BiSb2ScTe6, two-dimensional (2D) nanosheet / GGA-PBEsol (remark: doubtful) / CBM depth below vacuum: 4.0 eV